CF4 adsorbed on chlorinated rutile TiO2(110) with 2.6 terminal and 2.6 bridging Cl per nm², undissociated, 0.87 molecules/nm² by r2SCAN+rVV10 → d_min(F_ads-Ti_surf) 2.51 Å, largest change in C–F bond distance upon adsorption 0.029 Å
F2/NH-terminated TiN(111), NH filling the next N layer, coverage 1.08 per nm², reacted: split into 2 × F (on Ti), 1 F-F bond opened by vdW-DF2 (remark: an idealized termination) → d_min(F_ads-Ti_surf) 1.88 Å
SiF2 on the bare (001) surface of TiSi2 in the C54 structure, undissociated, 0.64 molecules/nm² by rev-vdW-DF2 (remark: may include a relaxation of the slab itself; the thin slab distorts; the surface is metastable, as it has a lower form; a bond of the surface opens) → d_min(F_ads-Ti_surf) 2.15 Å
SiClF on Si/Ti-terminated Ti5Si3(0001) by rev-vdW-DF2 (remark: the program warned about an electronic state) → d_min(F–Ti), adsorbate F to surface Ti 2.15 Å, d_min(Si–Ti), adsorbate Si to surface Ti 2.42 Å, d_min(Cl–Ti), adsorbate Cl to surface Ti 2.52 Å, d_F–Si of the adsorbed species 1.75 Å, d_Si–Cl of the adsorbed species 2.21 Å